Simulation summary

compound  symmetry  case  method  remark  result
Rh3Ir3Gd2C2  R-3m  1:1 superlattice  PBEsol+U+SOC  -  net magnetic moment 1.4 μB per atom
ordered In2Se0.5S0.5  Amm2  -  HSE12s  -  density of states within about 0.4 eV of the Fermi level 0.209 states/eV per atom
SnZrSe2S2  C2  1:1 superlattice  HSE06@PBE  -  computed band gap 1.9 eV
PdPtSi  P4/mmm  2 + 2 superlattice  r2SCAN  -  density of states within about 0.4 eV of the Fermi level 0.321 states/eV per atom; shear modulus (Hill average) 63.63 GPa; Young's modulus (Hill average) 172.6 GPa; Poisson's ratio (Hill average) 0.356; longitudinal speed of sound in a polycrystal 4.909 km/s; transverse speed of sound in a polycrystal 2.319 km/s
ordered CdTe0.5S0.5Se2  C2/m  2:2 superlattice  v2-sregTM  doubtful: the k-mesh, or the interpolation on it, may be too coarse  density of states within about 0.4 eV of the Fermi level 0.139 states/eV per atom
CuAlPt2W2  P21/m  2:2 superlattice  r2SCAN  -  formation energy -0.3 eV per atom
Zn2Cd2SSeTe2  C2  1 + 1 superlattice  r2SCAN  -  formation energy -0.7 eV per atom
SbInO3  R3c  -  vdW-DF-cx  -  computed band gap 2.6 eV